DFT results

When Rb2AsTe3 in No. 2 is calculated with r2SCAN+rVV10, the volumetric mass density is 4.48 g cm⁻³, the energy above the convex hull of competing phases is 65 meV/atom and the cohesive energy (E_coh) is 2.70 eV/atom. When Fe5Co2Ga intermetallic in No. 123 is calculated with r2SCAN, the volume is 11.9 A^3/atom. When Ca4Al5B11O28 in No. 3 is calculated with r2SCAN, the magnetization M is 0.00 μB per atom. We ran HSE06 on cesium fluoborate in No. 85 and found that its calculated minimum direct energy gap is 9.98 eV, its volumetric mass density is 3.43 g cm⁻³ and its energy above the convex hull of competing phases is 17 meV/atom. Measurements on CsBF4 (barite type, Pnma) find a density of 3.305 g/cm³. When monticellite (calcium magnesium orthosilicate) in No. 62 is calculated with HSE06, the magnetization M is 0.00 μB per atom. We ran PBE on CoPd2 intermetallic in No. 140 and found that its ΔE_f is 0.09 eV/atom. We ran a learned potential, which relaxed it where DFT didn't on the cesium palladium bromide CsPd2Br5 in No. 15 and found that its MLIP-relaxed volume is 29.68 A^3/atom, its formation energy after relaxation with a machine-learned potential only is -0.765 eV/atom and its E_hull (ML potential only, no DFT relaxation) is 64 meV/atom. When Li2SiN2 in No. 122 is calculated with r2SCAN, the volumetric mass density is 2.57 g cm⁻³, the energy above the convex hull of competing phases is 47 meV/atom and the cohesive energy (E_coh) is 4.55 eV/atom.